DFT results

Crystal & Case & Method & Remark & Core-level Zn 2p binding-energy shift (relative to its element's mean in the defect-free film, mean over 11 sites where that is Zn) [eV] & Core-level Zn 2p binding-energy shift (relative to its element's mean in the defect-free film, lowest of 11 sites where that is Zn) [eV] & Core-level Zn 2p binding-energy shift (relative to its element's mean in the defect-free film, highest of 11 sites where that is Zn) [eV] \\
\hline
InGaZnO4 in a low-density amorphous state at 5.53 g/cm³ & metal atom (of those within 4 Å) whose 1s level changes most at interstitial H (charge +1) & LAK ΔSCF on r²SCAN geometries & not checked against measurements; a learned potential made the glass; without the cell's charged background, about 0.2 eV higher per unit of positive charge; some sites aren't minima in HSE06; some sites include a lasting rearrangement of the glass & 0.30 & -0.29 & 0.67 \\